First-principles data

r²SCAN+rVV10 on rev-vdW-DF2 geometries gives an ordered monolayer of the thiol C12H10S (R-SH → RS* + ½ H2, R = biphenyl-4-yl) on (110) face of bare tungsten (4.72 molecules per nm², 2 per cell) (remark: not checked against measurements) a reaction energy per molecule (from the uncoated surface and the gas, negative if favourable) of -3.32 eV and a work function of the uncoated surface of 5.01 eV. BEEF-vdW on rev-vdW-DF2 geometries predicts that an ordered monolayer of the carboxylic acid C12H24O2 (R-COOH → RCOO* + H*, R = undecyl, H* on a surface anion) on adsorbate-free α-Al2O3(0001) (5.11 molecules per nm², 1 per cell) (remark: not checked against measurements) has a reaction energy per molecule (from the uncoated surface and the gas, negative if favourable) of -2.48 eV. r²SCAN+rVV10 on rev-vdW-DF2 geometries predicts that an ordered monolayer of the thiol C10H5F17S (R-SH → RS* + ½ H2, R = 1H,1H,2H,2H-perfluorodecyl) on (111) face of bare copper (2.6 molecules per nm², 1 per cell) (remark: not checked against measurements; without the metal adatoms that real thiolates bind) has a reaction energy per molecule (from the uncoated surface and the gas, negative if favourable) of -1.93 eV. optB88-vdW on rev-vdW-DF2 geometries predicts that an ordered monolayer of the phosphonic acid C12H11O3P (R-PO(OH)2 → RPO3H* + H*, R = biphenyl-4-yl, H* on a surface anion) on bare Cu2O(111) (4.84 molecules per nm², 3 per cell) (remark: not checked against measurements; a non-stoichiometric surface may be more stable; not every molecule is bonded to the surface; protons moved, so the layer isn't quite the equation's product; includes a rearrangement of the surface) has a reaction energy per molecule (from the uncoated surface and the gas, negative if favourable) of -2.97 eV. r²SCAN+rVV10 on rev-vdW-DF2 geometries predicts that an ordered monolayer of the carboxylic acid C13H26O2 (R-COOH → RCOO* + H*, R = dodecyl, H* on a surface anion) on bare anatase TiO2(101) slab (2.58 molecules per nm², 1 per cell) (remark: not checked against measurements) has a reaction energy per molecule (from the uncoated surface and the gas, negative if favourable) of -2.35 eV. optB88-vdW on rev-vdW-DF2 geometries gives an ordered monolayer of the thiol C2H6S (R-SH → RS* + ½ H2, R = ethyl) on bare Ru(0001) (5.29 molecules per nm², 1 per cell) (remark: not checked against measurements) a reaction energy per molecule (from the uncoated surface and the gas, negative if favourable) of -2.18 eV. rev-vdW-DF2 predicts that an ordered monolayer of the thiol C12H10S (R-SH → RS* + ½ H2, R = biphenyl-4-yl) on bare Mo(110) (3.58 molecules per nm², 1 per cell) (remark: not checked against measurements) has a reaction energy per molecule (from the uncoated surface and the gas, negative if favourable) of -3.22 eV, a reaction energy per area (from the uncoated surface and the gas, negative if favourable) of -11.5 eV/nm² and a work function of the uncoated surface of 4.86 eV. rev-vdW-DF2 gives an ordered monolayer of the thiol C18H38S (R-SH → RS* + H*, R = octadecyl, H* on a surface anion) on bare m-HfO2(001) surface (2.53 molecules per nm², 2 per cell) (remark: not checked against measurements; includes a rearrangement of the surface) a reaction energy per molecule (from the uncoated surface and the gas, negative if favourable) of -2.96 eV and a reaction energy per area (from the uncoated surface and the gas, negative if favourable) of -7.5 eV/nm².